r2SCAN+rVV10//rev-vdW-DF2 run on NH* → H* + N* on Ru(10-11) (remark: the same calculation in rev-vdW-DF2 missed its lab check) finished: activation barrier relative to the adsorbed reactant = 1.28 eV
RPBE//rev-vdW-DF2 run on the reaction CHC(O)O* → CC(O)O* + H* on Mo(110) finished: activation barrier relative to the adsorbed reactant = 1.03 eV